Simulation summary

| formula | symmetry | case | functional | result |
|---|---|---|---|---|
| HfTaV2O8 (hafnium tantalum vanadium oxide) | C2/m | - | DFT-PBEsol | E_f -2.82 eV per atom |
| HfSnW2O10 (hafnium tin tungsten oxide) | Cm | on the lattice of HfVW2O10 | DFT (r2SCAN) | mean nearest-neighbour distance 1.866 Å; average of the 5 shortest interatomic distances from the Sn site 1.975 Å |